DFT results

At the HSE06 ΔSCF on r2SCAN+rVV10 geometries level, a surface Zr atom (bonded to 6 O, and to Cl of the adsorbate; 1.4 Å below the adsorbate-free surface's top heavy atom) beside intact adsorbed Cl2 on bare (-111) surface of monoclinic ZrO2 (surface concentration Γ = 0.75 nm⁻²) (remark: its lab check passed, but had no case like this; at best metastable, as a reacted form is lower; less sure for a transition metal in a compound) shows a core-level Zr 3d5/2 binding-energy shift (relative to the substrate's own line) of 0.02 eV.